First-principles data

Calculations on rhombohedral Gd12Al16Si3O48 [No. 146] with r²SCAN (remark: the magnetic order is undecided) yield a total magnetic moment per atom of 0.18 μB/atom.